Simulation summary

Formula, System, Functional, Remark, Relaxation volume ΔV_rel of the 0 charge state [Å3], "dE_f/dε for biaxial strain in the (001) plane, tension positive, q = 0 [meV/%]", "Strain derivative of the defect formation energy under uniaxial tension along [100], charge state 0 [meV/%]"
monoclinic HfO2, "Li-Y pair (Li_i–Y_Hf), in its lowest form at each charge", DD-r²SCAN, not checked against measurements, 9.9, -182, -87